We ran scalar-relativistic CCSD(T) on an isolated system of one neutral niobium atom and one neutral iridium atom (lowest state found, impact parameter b = 0, vs. Ecm) (remark: not checked against measurements; lacks spin-orbit coupling, which matters here) and found that its internuclear separation at closest approach for E = 1 eV is 1.661 Å, its internuclear separation at closest approach for E = 3 eV is 1.622 Å, its internuclear separation at closest approach for E = 10 eV is 1.525 Å, its internuclear separation at closest approach for E = 30 eV is 1.377 Å and its internuclear separation at closest approach for E = 100 eV is 1.162 Å. When tricarbonyl(trimethylenemethane)ruthenium adsorbed on a full inhibitor layer of ethanol (bound by EtOH → C2H5O* + ½ H2; 4.7 per nm²), less one molecule per cell, on bare Cu(111) (1.48 nm² cell) is calculated with rev-vdW-DF2//r2SCAN+rVV10 (remark: not checked against measurements; the inhibitors move aside, over an unknown barrier), the adsorption energy for molecular (undissociated) adsorption, negative if favorable is -0.46 eV. We ran r2SCAN+rVV10 on an inhibitor layer of bis(dimethylamino)dimethylsilane (bound by SiMe2(NMe2)2 + H* → SiC4H12N* + C2H7N) on amorphous TiO2 with 4.1 OH per 100 Å² of surface (in-plane cell area 1.46 nm²) (remark: this method missed its lab check on layers' densities and losses; one patch of a glass that a learned potential made) and found that its ΔE per molecule added, θ = 0 → 0.7 nm⁻² is -1.43 eV, its ΔE per molecule added, θ = 0.7 → 1.4 nm⁻² is -1.45 eV, its ΔE per molecule added, θ = 1.4 → 2 nm⁻² is -1.06 eV and its ΔE per molecule added, θ = 2 → 2.7 nm⁻² is -0.63 eV. We ran DD-PBE0 on HSE06 geometries on the O_N–B_Si center in β-trisilicon tetranitride (charge -1, spin 1/2, on the N site with 3 Si at a mean 1.74 Å, about C1 symmetry, nucleus: Si with 4 N at 1.70 to 1.76 Å, 3.1 Å from the atom with the most spin) (remark: this charge is never the stable one) and found that its site spin magnetisation (Voronoi-cell integration) is 0.031 electrons.